DFT results

At the HSE06 ΔSCF on r2SCAN geometries level, an In atom (neighbours O at 2.11, 2.19, 2.24, 2.26 and 2.27 Å; H at 1.86 Å; nearest metal In at 3.26 Å; 1.86 Å from the defect) at interstitial H (charge -1; as H on metal; nearest metals In at 1.9 Å, In at 2.0 Å, Zn at 3.1 Å, Zn at 3.3 Å and Zn at 3.5 Å) in amorphous mixed oxide of indium, gallium and zinc in the atomic proportions 2:1:2 (remark: not checked against measurements; a learned potential made the glass; usually not the lowest form at this charge; includes a lasting rearrangement of the glass; without the cell's charged background, about 0.2 eV higher per unit of positive charge) shows a core-level In 3d binding-energy shift (relative to its element's mean in the defect-free film) of -0.11 eV.
At the r2SCAN ΔSCF level, an In atom (with a share of the trapped electrons; neighbours O at 2.14, 2.18 and 2.22 Å; nearest metal In at 3.05 Å; 4.12 Å from the defect) at interstitial H (charge -1; as a hydroxyl; nearest metals Ga at 2.4 Å, Ga at 2.5 Å, Zn at 2.5 Å, Zn at 2.7 Å and In at 2.9 Å) in amorphous InGaZnO$_4$ with a low mass density of 5.53 g cm⁻³ (remark: not checked against measurements; a learned potential made the glass; metals trap two of the electrons, and in HSE06 such forms are almost never as stable as charge +1; includes a lasting rearrangement of the glass; without the cell's charged background, about 0.2 eV higher per unit of positive charge) shows a core-level In 3d binding-energy shift (relative to its element's mean in the defect-free film) of -0.21 eV.
According to r2SCAN ΔSCF, an In atom (neighbours O at 2.09, 2.14, 2.17, 2.20 and 2.39 Å; nearest metal Ga at 3.08 Å; 3.12 Å from the defect) at interstitial H (charge +1; as a hydroxyl; nearest metals Ga at 2.5 Å, Ga at 2.5 Å, In at 2.6 Å, Ga at 2.7 Å and In at 3.1 Å) in amorphous mixed oxide of indium, gallium and zinc in the atomic proportions 2:2:1 (remark: not checked against measurements; a learned potential made the glass; without the cell's charged background, about 0.2 eV higher per unit of positive charge) has a core-level In 3d binding-energy shift (relative to its element's mean in the defect-free film) of 0.69 eV.
According to HSE06 ΔSCF on r2SCAN geometries, a metal with a share of the trapped electrons at interstitial H (charge -1; with two electrons trapped on metals) in amorphous mixed oxide of indium, gallium and zinc in the atomic proportions 3:2:1 (remark: not checked against measurements; a learned potential made the glass; without the cell's charged background, about 0.2 eV higher per unit of positive charge; some sites may ionize in a larger cell; most sites include a lasting rearrangement of the glass; most sites are probably less stable than at charge +1) has a core-level In 3d binding-energy shift (relative to its element's mean in the defect-free film, mean over 15 sites where that is In) of -0.41 eV, a core-level In 3d binding-energy shift (relative to its element's mean in the defect-free film, lowest of 15 sites where that is In) of -0.96 eV, a core-level In 3d binding-energy shift (relative to its element's mean in the defect-free film, highest of 15 sites where that is In) of -0.05 eV, a core-level In 3d binding-energy shift (relative to its element's mean in the defect-free film, mean over the 8 sites where it's bonded to 4 O) of -0.47 eV and a core-level In 3d binding-energy shift (relative to its element's mean in the defect-free film, mean over the 4 sites where it's bonded to 5 O) of -0.39 eV.
At the LAK ΔSCF on r2SCAN geometries level, a metal with a share of the trapped electrons at an O vacancy holding one H (charge -1; with two electrons trapped on metals) in amorphous mixed oxide of indium, gallium and zinc in the atomic proportions 3:1:2 (remark: not checked against measurements; a learned potential made the glass; without the cell's charged background, about 0.2 eV higher per unit of positive charge; most sites may ionize in a larger cell; some sites include a lasting rearrangement of the glass; most sites are probably less stable than at charge +1) shows a core-level In 3d binding-energy shift (relative to its element's mean in the defect-free film, mean over 16 sites where that is In) of -0.38 eV, a core-level In 3d binding-energy shift (relative to its element's mean in the defect-free film, lowest of 16 sites where that is In) of -1.27 eV, a core-level In 3d binding-energy shift (relative to its element's mean in the defect-free film, highest of 16 sites where that is In) of 0.19 eV, a core-level In 3d binding-energy shift (relative to its element's mean in the defect-free film, mean over the 6 sites where it's bonded to 3 O) of -0.48 eV, a core-level In 3d binding-energy shift (relative to its element's mean in the defect-free film, mean over the 4 sites where it's bonded to 4 O) of -0.22 eV and a core-level In 3d binding-energy shift (relative to its element's mean in the defect-free film, mean over the 4 sites where it's bonded to 5 O) of -0.39 eV.
At the LAK ΔSCF on r2SCAN geometries level, an In atom (neighbours O at 2.14, 2.14, 2.24, 2.27, 2.32 and 2.56 Å; nearest metal Ga at 3.10 Å; 1.98 Å from the defect) at an O vacancy (charge +2; the missing O was bonded to 1 In and 2 Ga; nearest metals In at 2.0 Å, Ga at 2.6 Å, Ga at 2.7 Å, Zn at 3.1 Å and Zn at 3.3 Å) in amorphous mixed oxide of indium, gallium and zinc in the atomic proportions 2:1:1 (remark: not checked against measurements; a learned potential made the glass; without the cell's charged background, about 0.2 eV higher per unit of positive charge) shows a core-level In 3d binding-energy shift (relative to its element's mean in the defect-free film) of 0.72 eV.
At the r2SCAN ΔSCF level, the metal atom (of those within 4 Å) whose 1s level changes most at an O vacancy (charge +2) in amorphous mixed oxide of indium, gallium and zinc in the atomic proportions 2:1:3 (remark: not checked against measurements; a learned potential made the glass; without the cell's charged background, about 0.2 eV higher per unit of positive charge) shows a core-level In 3d binding-energy shift (relative to its element's mean in the defect-free film, mean over 4 sites where that is In) of 0.10 eV, a core-level In 3d binding-energy shift (relative to its element's mean in the defect-free film, lowest of 4 sites where that is In) of -0.10 eV and a core-level In 3d binding-energy shift (relative to its element's mean in the defect-free film, highest of 4 sites where that is In) of 0.51 eV.
According to r2SCAN ΔSCF, an In atom (neighbours O at 2.10, 2.12, 2.13, 2.15, 2.33 and 2.51 Å; nearest metal Ga at 3.09 Å; 3.2 Å from the defect) at interstitial H (charge +1; as a hydroxyl; nearest metals Ga at 2.4 Å, In at 2.6 Å, In at 2.6 Å, In at 2.9 Å and Ga at 3.2 Å) in amorphous In-Ga-Zn oxide (In:Ga:Zn = 4:1:1) (remark: not checked against measurements; a learned potential made the glass; without the cell's charged background, about 0.2 eV higher per unit of positive charge) has a core-level In 3d binding-energy shift (relative to its element's mean in the defect-free film) of 0.21 eV.
At the HSE06 ΔSCF level, an In atom (bonded to 5 O at 2.05 to 2.26 Å; 2.8 Å from the defect's centre; 2.4 Å into the amorphous In2O3 from the interface) at an O vacancy with added NH (charge +4; 1.3 Å into the amorphous In2O3 from the interface) in a stack of amorphous HfO$_2$ film on amorphous In$_2$O$_3$ (remark: atoms' shifts narrowly missed their lab check; one small model of the interface; includes a wider rearrangement of the stack; atoms move off their sites; the passivant doesn't stay bonded at the defect) shows a core-level In 3d binding-energy shift (relative to the mean line inside the amorphous In2O3 without the defect) of 0.52 eV.
According to r2SCAN ΔSCF, In$_\text{Si}$-V$_\text{Si}$ in silicon (Si) (charge +1, atom: In with 6 Si at 2.88 Å, part of the defect) (remark: such values missed their lab check, which had only other elements; one k-point can split like atoms by about 0.3 eV; less sure, as charge may have moved towards the hole) has a core-level In 3d binding-energy shift (relative to In on Si's site at charge -1) of 1.37 eV and a final-state (screening) part of the In 3d shift (relative to In on Si's site at charge -1) of -0.07 eV.
At the HSE06 ΔSCF on r2SCAN geometries level, an In atom (with a share of the trapped electrons; neighbours O at 2.12, 2.13, 2.14 and 2.34 Å; nearest metal In at 3.00 Å; 1.79 Å from the defect) at an O vacancy (charge 0; the missing O was bonded to 3 In; nearest metals In at 1.8 Å, In at 2.2 Å, In at 2.3 Å, In at 2.8 Å and Ga at 3.8 Å) in amorphous In-Ga oxide (In:Ga = 3:1) (remark: not checked against measurements; a learned potential made the glass) shows a core-level In 3d binding-energy shift (relative to its element's mean in the defect-free film) of -0.28 eV.
According to LAK ΔSCF on r2SCAN geometries, an In atom (neighbours O at 2.07, 2.09, 2.14, 2.24 and 2.29 Å; nearest metal Zn at 3.02 Å) in amorphous mixed oxide of indium, gallium and zinc in the atomic proportions 1:3:2 (undefected host, quenched structure no. 5) (remark: not checked against measurements; a learned potential made the glass) has a core-level In 3d binding-energy shift (relative to its element's mean in the defect-free film) of -0.25 eV.
According to PBEsol ΔSCF on r2SCAN geometries, an In$_\text{i}$ center in indium phosphide (InP) (charge +1, atom: In with 4 P at 2.53 to 2.69 Å and 1 In at 3.09 Å, bonded to the defect's own In) (remark: such values missed their lab check, which had only other elements; one k-point can split like atoms by about 0.3 eV) has a core-level In 3d binding-energy shift (relative to the perfect crystal) of 0.35 eV.
According to LAK ΔSCF on r2SCAN geometries, a metal with a share of the trapped electrons at interstitial H (charge -1; with two electrons trapped on metals) in amorphous InGaO_x (In/Ga = 1/2) (remark: not checked against measurements; a learned potential made the glass; without the cell's charged background, about 0.2 eV higher per unit of positive charge; some sites may ionize in a larger cell; most sites include a lasting rearrangement of the glass; most sites are probably less stable than at charge +1) has a core-level In 3d binding-energy shift (relative to its element's mean in the defect-free film, mean over 12 sites where that is In) of -0.44 eV, a core-level In 3d binding-energy shift (relative to its element's mean in the defect-free film, lowest of 12 sites where that is In) of -0.99 eV, a core-level In 3d binding-energy shift (relative to its element's mean in the defect-free film, highest of 12 sites where that is In) of 0.32 eV, a core-level In 3d binding-energy shift (relative to its element's mean in the defect-free film, mean over the 3 sites where it's bonded to 3 O) of -0.17 eV, a core-level In 3d binding-energy shift (relative to its element's mean in the defect-free film, mean over the 5 sites where it's bonded to 4 O) of -0.52 eV and a core-level In 3d binding-energy shift (relative to its element's mean in the defect-free film, mean over the 3 sites where it's bonded to 5 O) of -0.56 eV.
According to HSE06 ΔSCF on r2SCAN geometries, an In atom (neighbours O at 2.12, 2.16, 2.17, 2.20 and 2.33 Å; H at 1.90 Å; nearest metal In at 3.21 Å; 1.9 Å from the defect) at an O vacancy holding two H (charge 0; as two H on metals; the missing O was bonded to 4 In; nearest metals In at 2.0 Å, In at 2.2 Å, In at 2.3 Å, In at 2.6 Å and In at 3.7 Å) in amorphous In$_2$O$_3$ (remark: not checked against measurements; a learned potential made the glass) has a core-level In 3d binding-energy shift (relative to its element's mean in the defect-free film) of 0.13 eV.
According to HSE06 ΔSCF on r2SCAN geometries, a metal with a share of the trapped electrons at an O vacancy holding one H (charge -1; with two electrons trapped on metals) in amorphous In-Ga-Zn oxide (In:Ga:Zn = 5:1:3) (remark: not checked against measurements; a learned potential made the glass; without the cell's charged background, about 0.2 eV higher per unit of positive charge; most sites may ionize in a larger cell; most sites are probably less stable than at charge +1) has a core-level In 3d binding-energy shift (relative to its element's mean in the defect-free film, mean over 10 sites where that is In) of -0.45 eV, a core-level In 3d binding-energy shift (relative to its element's mean in the defect-free film, lowest of 10 sites where that is In) of -0.72 eV, a core-level In 3d binding-energy shift (relative to its element's mean in the defect-free film, highest of 10 sites where that is In) of -0.13 eV, a core-level In 3d binding-energy shift (relative to its element's mean in the defect-free film, mean over the 3 sites where it's bonded to 4 O) of -0.47 eV and a core-level In 3d binding-energy shift (relative to its element's mean in the defect-free film, mean over the 4 sites where it's bonded to 5 O) of -0.49 eV.